Calculated properties

Task: estimate the LAK on r2SCAN geometries result for a Ga atom (bonded to 4 O; 3.75 Å from the defect) at interstitial H (charge -1; as H on metal; nearest metals Zn at 1.8 Å, In at 1.9 Å, Ga at 2.6 Å, Zn at 2.7 Å and Ga at 3.4 Å) in a-InGaZnO4 at a low density of 5.53 g/cm³ (remark: such values missed their lab check; a learned potential made the glass; usually not the lowest form at this charge).
Answer: gallium-71 quadrupolar coupling C_Q 12.3 MHz